First-principles data

Compound & Space group & Case & Theory & Remark & Result \\
\hline
N-incorporated SiO$_{2}$ on 4H-SiC(11$\bar{2}$0) & - & N atom (bonded to 1 C at 1.55 Å and 2 Si at 1.78 to 1.80 Å; bonded to the added C; 0.9 Å into the 4H-SiC from the interface) at C on Si's site (charge 0; 0.9 Å into the 4H-SiC from the interface) in a stack & r2SCAN ΔSCF on HSE06 geometries & atoms' shifts narrowly missed their lab check; one small model of the interface & N 1s chemical shift relative to the same atom in the absence of the defect 0.33 eV \\
OH-terminated amorphous SiO$_{2}$ (4.1 OH nm⁻²) & - & band of the bend of OH bonded to Si (mixed with the motion of the slab's own bonds; Si-O stretch of OH bonded to Si; the 2nd highest in wavenumber of 3 such; one mode per cell) at the reacting site before the step O-H* + SiMe3(NMe2) → O-SiMe2(NMe2)* + CH4, 1.5 nm² cell & r2SCAN+rVV10 & one small patch, and a learned potential made the glass; less sure, as it couples to atoms that were held & contribution of the assigned motion to the band 59 % \\
reaction Ti(CH$_{3}$)Cl$_{3}$* → Ti(CH$_{2}$)Cl$_{3}$* + H* on Al-terminated Al$_{3}$Ti(110) precovered with 3.6 CH$_{3}$CH(CH$_{2}$)CH$_{3}$ per nm² & - & 1.4 nm² cell & optB88-vdW//rev-vdW-DF2 & the same calculation in rev-vdW-DF2 missed its lab check on clean surfaces' barriers; a lower path may have been missed & E$_{a}$ from the adsorbed reactant 1.52 eV; saddle-point energy with respect to the gaseous reactant 0.75 eV \\
polar orthorhombic (Pca21) ZrO$_{2}$ with Y on 6.25% of the cation sites and Mo on 3.12% of the cation sites & - & stress-free, one quasi-random Zr29Y2MoO64 cell, lowest unconstrained path found for polarization reversal in 32 formula units & HSE06 on r2SCAN+rVV10 geometries & not checked against measurements & energy barrier for polarization reversal 15.1 meV per formula unit \\
clean Si(001)-2x1 with its in-plane lattice constant changed by −3.0% & - & neutral Ga atom on Si's site, 2.22 nm² cell & HSE06-D3(BJ)//r2SCAN+rVV10 & r2SCAN+rVV10 missed its lab check; its electronic state is in doubt; may include the trapping of the dopant's carrier & ΔE$_{seg}$ (L9 → L6), <0 favourable -0.04 eV \\
SiMe4 adsorbed on bare GaAs(110) & - & coverage 0.74 per nm², intact & r2SCAN+rVV10 & this method missed its lab check & E$_{ads}$ (negative for stable adsorption) -0.47 eV \\
the reaction Si2H6* → 2 SiH3* on Mo(110) precovered with 3.6 Br per nm² & - & 1.12 nm² cell & harmonic transition-state theory on rev-vdW-DF2 & this method missed its lab check on clean surfaces' barriers; an adsorbed state may be short-lived; the barrier may be far too high, as the path may not begin at the reactant's lowest pose; only an estimate, as no saddle converged & log10 of the reverse rate constant in s⁻¹ at 300 °C, per site at unit coverages 4.8 \\
ZrO2 & Pca21 & Rh on Zr's site & DD-RSH-CAM & - & lowest stable defect charge state -5 e \\
amorphous InGaZnO_x (In/Ga/Zn molar ratio 4/1/1) & - & In atom (neighbours O at 2.04, 2.07, 2.13 and 2.15 Å; nearest metal Zn at 3.14 Å; 2.51 Å from the defect) at an O vacancy with one H 4.2 Å away (charge 0; as H on metal; the missing O was bonded to 1 In and 2 Ga; the metals nearest to the vacant site are In at 1.9 Å, Zn at 2.0 Å, In at 2.4 Å, In at 2.5 Å and Ga at 3.4 Å) & r²SCAN & a learned potential made the glass; the structure isn't a minimum in HSE06; this form is never the stable one in HSE06 & l = 0 component of the spin population in the atom's PAW augmentation sphere -0.001 electrons; l = 1 projected spin population in the atom's PAW augmentation sphere 0.000 electrons; d-orbital spin population in the atom's PAW sphere 0.004 electrons \\
bare monoclinic HfO2(001) & - & surface Hf atom (bonded to 4 O, and to O of the adsorbate; 0.9 Å below the adsorbate-free surface's top heavy atom) beside intact adsorbed H2O2, coverage 0.95 per nm² & r2SCAN ΔSCF on r2SCAN+rVV10 geometries & its lab check passed, but had no case like this; the surface is metastable, as it has a lower form; its calibration, in a metal, may not carry over; at best metastable, as a reacted form is lower; a bond of the surface opens; less sure for a transition metal in a compound & BE(Hf 4f7/2) relative to E$_{vac}$ of the surface prior to adsorption (single-line experimental calibration) 22.34 eV \\
ZnSnO$_{3}$ with an amorphous structure & - & reaction Zn-O + HCl → Zn-Cl + H-O of one molecule with one Zn-O bond, at one 2.1 Å bond picked as typical, with the attacked Zn bonded to 6 O, and the leaving O to 3 Zn and 1 Sn at angles of 89°, 107° and 148° to the bond, in the product & r2SCAN+rVV10 & a learned potential made the glass; other bonds change too; the molecule falls apart with no barrier & r(Zn_attacked–O_leaving) 3.15 Å; separation between the Zn under attack and the incoming molecule's Cl 2.48 Å; d(Cl_molecule–H_transferred) 2.40 Å; interatomic distance between the departing O and the migrating H 1.02 Å \\
AlAs (F-43m) with Mg on 6.25% of the Al sites (1.4×10²¹ cm⁻³) & - & periodic array of neutral dopants, at the undoped r2SCAN lattice, no spin-orbit coupling & r²SCAN & the same calculation in HSE06 missed its lab check & calculated change in the gap between the host-like VBM and CBM on doping -0.018 eV \\
V_N–Cl complex near the Si$_{3}$N$_{4}$/polar Al$_{0.25}$Ga$_{0.75}$N interface & - & 1.4 Å into the Al0.25Ga0.75N from interface 1, the metal face, (0001), of Al0.25Ga0.75N against Si3N4 & r²SCAN & one site in one model; not checked against measurements & binding energy of Cl relative to a free Cl atom (positive if bound), charge state +2 before and after binding 3.67 eV; binding energy relative to an isolated Cl atom (positive if bound) with the Fermi level at the valence band maximum of Al$_{0.25}$Ga$_{0.75}$N 3.54 eV; binding energy with respect to free atomic chlorine for a mid-gap Fermi level in Al$_{0.25}$Ga$_{0.75}$N (positive means favourable) 2.26 eV; Cl binding energy relative to the gas-phase atom (positive when bound, electron chemical potential at the Al$_{0.25}$Ga$_{0.75}$N CBM) 0.51 eV \\
reaction RhCp(CO)2* + O* → Rh(cyclo[CCHCHCHCH])(CO)2* + OH* on Rh(211) precovered with 7.9 O per nm² & - & 1.78 nm² cell & rev-vdW-DF2 & the barrier may be too high, as the path starts above the reactants' lowest state; the layer rearranges into a higher form than its reference, and a lower one may exist & d(C–H) at the transition state for the bond being cleaved 1.43 Å; H-O separation at the saddle point for the nascent bond 1.25 Å; modulus of the imaginary harmonic frequency of the transition structure on a rigid slab 1519 cm-1; q$_{ads}$(TS), net Bader charge -0.70 e; ZPE correction to E$_{a}$,fwd -0.16 eV \\
AlHCl$_{2}$ on the Al-terminated (10$\bar{1}$1) surface of Ni$_{2}$Al$_{3}$ & - & - & RPBE//rev-vdW-DF2 & the same calculation in rev-vdW-DF2 missed its lab check on binding energies & harmonic free energy of adsorption at 10 Pa and 200 °C -0.40 eV; harmonic free energy of adsorption at 10 Pa and 300 °C -0.14 eV; harmonic free energy of adsorption at 10 Pa and 400 °C 0.11 eV \\
CH$_{2}$CCHCCH(ads) on Ir(100) & - & - & r2SCAN+rVV10//rev-vdW-DF2 & the same calculation in rev-vdW-DF2 missed its lab check on binding energies & harmonic free energy of adsorption at 10 Pa and 200 °C -4.81 eV; harmonic free energy of adsorption at 10 Pa and 300 °C -4.48 eV; harmonic free energy of adsorption at 10 Pa and 400 °C -4.15 eV \\
clean Ru(0001) surface & - & band of the antisymmetric C-H stretch of CH3 bonded to three Ru (2 modes per cell) at the reacting site before the step Me* → CH2* + H* (earlier: Me is adsorbed alone), 1.0 nm² cell & r2SCAN+rVV10 & - & average bond length for the stretching mode 1.116 Å; Cartesian harmonic force constant k coupling the two atoms along their bond 24.8 eV/Å² \\
amorphous InGaZnO_x (In/Ga/Zn molar ratio 1/3/2) & - & O atom (bonded to 1 In, 1 Ga and 2 Zn; 3.27 Å from the defect) at an O vacancy holding two H (charge 0; as two H on metals; the missing O was bonded to 1 Ga and 3 Zn; nearest metals Zn at 1.7 Å, Zn at 2.0 Å, Ga at 2.3 Å, Zn at 2.9 Å and Ga at 3.2 Å) & r²SCAN & not checked against measurements; a learned potential made the glass; with the core hole its sign may differ & initial-state O 1s core-level shift (CLS) from the mean O binding energy in the defect-free film 0.00 eV; initial-state O 1s core-level shift (CLS) from the same atom's binding energy in the pristine structure -0.04 eV \\
GaInO$_{4}$Zn & P2/m & N$_\text{O}$-W$_\text{In}$, Ga and Zn ordered in rows, charge +1, spin 1/2, on the In site with 6 O at a mean 2.19 Å and the O site with 1 Ga and 3 In at a mean 2.15 Å, about Cs symmetry, nucleus: O with 1 W at 2.02 Å, 1 Zn at 2.04 Å and 2 In at 2.22 to 2.23 Å, 2.02 Å from the atom with the most spin, mean of 2 alike & HSE06 & sensitive to the k-mesh & isotropic ¹⁷O HFCC -2.73 MHz; ¹⁷O anisotropic hfi parameter (A∥ − a)/2 -4.25 MHz; spin density integrated over the atom's Voronoi cell 0.039 electrons; local p-channel spin population (PAW-sphere projection) 0.006 electrons \\
gas-phase dissociative ionization e⁻ + TiCl3(dmae) → TiCl2(dmae) + Cl⁺ + 2 e⁻ & - & dmae: 2-dimethylaminoethoxo & PBE0-D3(BJ)//ωB97X-D3(BJ) & not checked against measurements & 0 K thermochemical limit for the reaction 16.44 eV \\
amorphous indium zinc oxide with an atomic In:Zn ratio of 1:1 & - & O atom (bonded to 3 In and 1 Zn; 2.37 Å from the defect) at an O vacancy with one H 4.6 Å away (charge -1; as H on metal; the missing O was bonded to 3 In and 1 Zn; the metals nearest to the vacant site are In at 1.7 Å, In at 2.3 Å, In at 2.5 Å, In at 2.5 Å and Zn at 3.5 Å) & r²SCAN & not checked against measurements; a learned potential made the glass; it may ionize in a larger cell; metals trap two of the electrons, and in HSE06 such forms are almost never as stable as charge +1; without the cell's charged background, about 0.2 eV higher per unit of positive charge; with the core hole its sign may differ & initial-state O 1s core-level shift (CLS) from the mean O binding energy in the defect-free film -0.08 eV; initial-state O 1s core-level shift (CLS) from the same atom's binding energy in the pristine structure -0.01 eV \\
C & Fd$\bar{3}$m & boron interstitial at the 30° Shockley partial, Burgers vector 1/6⟨112⟩, line along ⟨110⟩, glide plane (111), core structure: glide set, with its core atoms paired along the line, one defect per 10.1 Å of line & dielectric-dependent r2SCAN hybrid on r2SCAN geometries & the same calculation in r2SCAN missed its lab check in Si; the core shifts or is rebuilt, so it depends on the defects' spacing & binding energy to the dislocation (positive = attractive) for a mid-gap Fermi level, charge state 0 at the core and -1 in the bulk 5.60 eV \\
the gas-phase protolysis Ti(CH3)(NH2)Cl2 + NH3 → Ti(CH3)(NH2)2Cl + HCl & - & - & PW6B95-D3(BJ)//ωB97X-D3(BJ) & the same calculation in ωB97M-V missed its lab check on transition metals' reaction enthalpies & 298 K reaction enthalpy 86.7 kJ mol⁻¹ \\
otherwise clean Ge(001)-(2×1) surface & - & reaction Si2H5* → SiH(SiH3)* + H* (decomposition of an adsorbed fragment; the group's H moves to a surface Ge atom that is bonded to its site, and its Si atom bonds to a surface Ge atom that is bonded to its site) at neighbouring atoms of two dimers in one row (Ge-Si2H5 and Ge-H), 2.56 nm² cell & rev-vdW-DF2//r2SCAN+rVV10 & not checked against measurements & reaction energy into the product at the optimal site identified 0.28 eV \\